{"formula": "hexagonal La2O3", "sg": "P-3m1", "case": "N on O's site next to a vacancy of La, charge +4, at a 4-fold site of O, C1 symmetry, local vibrational mode: the highest of 6", "xc": "DFT (r2SCAN)", "remark": "its lab check passed, but had no case like this", "harm. freq. [1/cm]": 1453, "harmonic frequency ω with nitrogen-15 substituted for the defect's nitrogen-14 atom [1/cm]": 1419}
{"formula": "H-terminated Si(111) (apart from the reaction site)", "case": "band of the umbrella of GeH3 bonded to Si (2 modes per cell) at the reacting site after the step Ge2H6(g) → GeH3* + GeH3* (at two neighbouring top atoms (bare Si and bare Si)), slab model with a cell area of 1.2 nm²", "xc": "r2SCAN+rVV10", "remark": "the product may have lower forms", "intensity-weighted average harmonic wavenumber [1/cm]": 781, "ν̃_harm with H replaced by ²H [1/cm]": 561}
{"formula": "uncovered (111) face of rhodium", "case": "gain peak (mostly the O-H stretch of OH bonded to three Rh) in the infrared difference spectrum (after less before, reacting groups only, field normal to the surface, 20 cm-1 line width) of the step H2O → OH* + H* (H2O dissociates at a bond to H), slab model with a cell area of 1.0 nm²", "xc": "r2SCAN+rVV10", "remark": "such values missed their lab check in r2SCAN+rVV10; the product may have lower forms", "harm. freq. [1/cm]": 3749}
{"formula": "a-InGaZnO4 (6.9 OH/nm²)", "case": "band of the bend of OH bonded to Ga and W (the lower in wavenumber of 2 such; one mode per cell) at the reacting site before the step O-WF5* + H2O → O-WF4(OH)* + HF (earlier: WF6 binds at O-H and loses F as HF), slab model with a cell area of 1.2 nm²", "xc": "r2SCAN+rVV10", "remark": "such values missed their lab check in r2SCAN+rVV10; one small patch, and a learned potential made the glass", "harm. freq. [1/cm]": 700}
{"formula": "α-cristobalite SiO2(101) with 4.9 single silanols per nm²", "case": "band of the skeletal bend at CH bonded to two C and Hf (the 2nd highest in wavenumber of 3 such; 2 modes per cell) at the reacting site after the step O-H* + Hf(MeCp)2Me(OMe) → O-Hf(MeCp)2Me* + MeOH, 1.6 nm² cell", "xc": "r2SCAN+rVV10", "remark": "such values missed their lab check in r2SCAN+rVV10; the product may have lower forms", "intensity-weighted average harmonic wavenumber [1/cm]": 625, "ν̃_harm with H replaced by ²H [1/cm]": 551}
{"formula": "Ir(111) + 1/4 ML O (fcc hollows, 2×2)", "case": "band of the antisymmetric C-H stretch of CH3 bonded to Pt (6 modes per cell) at the reacting site after the step Pt(MeCp)Me3 → C9H15Pt* + H* (Pt(MeCp)Me3 dissociates at a C-H bond of the ring's methyl), slab model with a cell area of 1.0 nm²", "xc": "DFT (PBEsol)", "remark": "such values missed their lab check in r2SCAN+rVV10; the product may have lower forms", "intensity-weighted average harmonic wavenumber [1/cm]": 3046}
{"formula": "clean Ge(100)-p(2×2) with buckled dimers", "case": "band of the Hf-N stretch of N bonded to two C and Hf (mixed with the rock of CH3 bonded to N; symmetric N-C stretch of CH3 bonded to N; one mode per cell) at the reacting site after the step Hf(NMe2)4 → Hf(NMe2)3* + NMe2*, slab model with a cell area of 1.3 nm²", "xc": "DFT (PBEsol)", "remark": "another conformer than in r2SCAN+rVV10; the product may have lower forms", "harm. freq. [1/cm]": 529}
{"formula": "OH-covered monoclinic HfO2(-111) (2.3 terminal OH nm⁻², 2.3 bridging OH nm⁻²)", "case": "band of the skeletal bend at Mo bonded to three Cl and three O (mixed with the skeletal bend at Hf bonded to Cl and six O; one mode per cell) at the reacting site after the step O-H* + MoOCl4 → O-MoOCl3* + HCl, slab model with a cell area of 1.3 nm²", "xc": "r2SCAN+rVV10", "remark": "such values missed their lab check in r2SCAN+rVV10; other bonds also changed, which the equation doesn't show; the product may have lower forms", "harm. freq. [1/cm]": 372, "ν̃_harm with H replaced by ²H [1/cm]": 371}